According to PET-OMAD-S (machine-learned potential), Pt2RhTi3 (P4/mmm) has a mean atomic volume of 14.8 Å^3/atom.
According to PBEsol, the (10-10) surface plane of Hf6P2Pt (P-62m) (19.0 Å thick film) has a work function φ of 3.93 eV.
At the HSE12 level, the (11-20) surface plane of AlAu6La2 (P-3m1) (6.3 Å thick film) shows a mean density of states in a window of roughly ±0.2 eV centred on EF of 0.356 states/eV per atom.
At the HSE06+D3(BJ) level, Sb on the Se site (site 1 of 3) in ordered WS0.5Se1.5 (Pmm2) (substituted fraction x = 1/12) (remark: doubtful: it includes the strain energy of another functional's geometry) shows a ΔE_sub of 2.52 eV.
According to r2SCAN, the (110) surface of La2InGa (Fm-3m) (16.2 Å film) has a calculated VBM–CBM gap of 0.00 eV.
At the HSE06 level, the (001) surface plane of AlCoTi (Cmcm) (4.0 Å thick film) (remark: doubtful: it includes the strain energy of another functional's geometry) shows a surface energy of 2.24 J m⁻².
When GaP0.75As0.25 (alloy, F-43m) is measured, the band gap is 2.12 eV (300 K, indirect, single-crystal epitaxial film, optical measurement). At the optB88-vdW level, Te substituting for P (site 1 of 3) in Ga4P3As (Cc) (1 in 12) shows a calculated widest DOS gap near the Fermi level EF of 0.933 eV and a calculated HOMO-LUMO energy gap ΔEHL of 0.000 eV.
At the SevenNet-0 (machine-learned potential) level, a neutral Sc vacancy (next to 1 Rh, 3 Sc and 12 Zn) in RhSc3Zn8 (Cm) (vs. pure elements, 36 atoms/cell) shows an E_f of 1.85 eV.
According to HSE06, FeLaSn3 (I4mm) has a mean density of states in a window of roughly ±0.4 eV centred on EF of 0.378 states/eV per atom.
At the r2SCAN level, a nanosheet of MoS2Se2W (remark: doubtful) shows an electron affinity of 3.72 eV.
According to HSE06, the (100) surface plane of Hg4MgSTe4 (Imm2) (9.1 Å thick film) has an electron affinity of 4.35 eV.
At the HSE06 level, the (110) surface plane of CsSbSn (C2/m) (8.4 Å thick film) shows a valence band maximum below the vacuum level of 3.77 eV.